Computed values

compound & symmetry & case & method & remark & segregation energy E_seg (negative if favorable) in locally cubic stacking, 0.9 Å from the fault center on the anion-face side [eV] & site energy ΔE in a cubic stacking environment, 1.6 Å from the centre of the planar defect towards the cation-terminated face [eV] & site energy ΔE in a cubic stacking environment, 4.1 Å from the centre of the planar defect towards the cation-terminated face [eV] \\
\hline
hexagonal silicon carbide & P6₃mc & substitutional Hf on the Si site at the (6,2) double Shockley stacking fault on the (0001) plane, 4H stacking, Zhdanov numbers ordered toward the Si-polar face, net charge 0, vs. its bulk k site & PBEsol on rescaled r2SCAN geometries (VASP) & not checked against measurements & 0.156 & 0.156 & 0.152 \\